Q: What does r²SCAN+U give for MnP₃O₉ (Cc)?
A: The modulus of elasticity in shear is 25.5 GPa, the Young's modulus is 65.8 GPa, the Poisson's ratio σ is 0.29, the crystallographic density Dx is 2.98 g/cm3, the B is 50.8 GPa and the elastic anisotropy index Aᵁ is 8.1.

Q: What does r²SCAN+U+rVV10 shifted to the HSE06 gap give for Ni(H₃PO₄)₂(H₂PO₄)₂ (P1̄)?
A: The zero-frequency electronic refractive index is 1.57, the high-frequency dielectric constant ε∞ is 2.48, the refractive index at a wavelength of 589 nm is 1.58, the zero-frequency electronic birefringence Δn(0) is 0.060, the birefringence value (Δn) at λ = 589 nm is 0.062 and the νd is 83.